Task: estimate the LDA result for osmium monoboride (P6̄m2).
Answer: density of states N(E) averaged over approximately EF ± 0.2 eV 0.269 states/eV per atom and mean magnitude of the group velocity on the Fermi surface 7.446 10⁵ m/s

Q: What does LDA give for D019 Fe₃Ga (ε = +1.6% along [0001], all other strain components zero)?
A: The density of states N(E) averaged over approximately EF ± 0.2 eV is 1.067 states/eV per atom, the spin polarization near EF is 17.98 %, the largest on-site spin moment is 1.806 μB, the strain-induced change in total energy is 3.108 meV/atom and the applied uniaxial stress (σ > 0 for tension) is 5.771 GPa.
In experiments on unstrained Fe3Ga (Fm-3m), the ordered moment is 2.18 μB (for Fe, 298 K, site D).

Q: What does LDA give for Ga4 La1 Pt3 (P4/mmm)?
A: The density of states N(E) averaged over approximately EF ± 0.2 eV is 0.461 states/eV per atom.

Task: estimate the r2SCAN+rVV10 result for Al1 La1 Pd2 (Pmmn) (constrained to the SrPd₂Al lattice) (remark: doubtful).
Answer: density of states N(E) averaged over approximately EF ± 0.2 eV 0.567 states/eV per atom

Task: estimate the rev-vdW-DF2 result for Sb1 Ta1 Ti1 (I4/mmm) (strained +5.4% in shear between [001] and [110]).
Answer: density of states N(E) averaged over approximately EF ± 0.2 eV 0.640 states/eV per atom, strain-induced change in total energy 5.402 meV/atom and shear stress τ 1.683 GPa

Q: What does EV93 give for Cd1 Mg1 Mo2 N4 (P3̄m1)?
A: The density of states N(E) averaged over approximately EF ± 0.2 eV is 0.066 states/eV per atom.

Q: What does HSE06 give for Ba2 In1 Si3 (Cm) (constrained to the Ba₂InGa₃ lattice)?
A: The density of states N(E) averaged over approximately EF ± 0.2 eV is 0.415 states/eV per atom.

Task: estimate the r²SCAN result for Ge1 Sc4 Se2 Te1 (P2/m).
Answer: density of states N(E) averaged over approximately EF ± 0.2 eV 0.413 states/eV per atom

Q: What does r²SCAN give for In2 Pt3 Sr1 (P6/mmm)?
A: The density of states N(E) averaged over approximately EF ± 0.2 eV is 0.267 states/eV per atom.

Task: estimate the r²SCAN result for V2Te (I4/mmm).
Answer: density of states N(E) averaged over approximately EF ± 0.2 eV 1.165 states/eV per atom, mean magnitude of the group velocity on the Fermi surface 2.970 10⁵ m/s, free-carrier plasma energy averaged over all directions 4.747 eV, unscreened plasma energy in the basal plane 4.914 eV and basal-plane resistivity scaling figure of merit (ρ0λ) 8.558 10⁻¹⁶ Ω m²

Task: estimate the r²SCAN result for Au2 F6 Ra1 (Immm).
Answer: density of states N(E) averaged over approximately EF ± 0.2 eV 0.169 states/eV per atom

Q: What does WC give for NiAs-type PtSn (+1.6% (112̄0) biaxial strain, out-of-plane dimension fixed)?
A: The density of states N(E) averaged over approximately EF ± 0.2 eV is 0.403 states/eV per atom, the mean magnitude of the group velocity on the Fermi surface is 9.101 10⁵ m/s, the strain-induced change in total energy is 10.36 meV/atom and the mean biaxial stress (tension positive) is 4.855 GPa.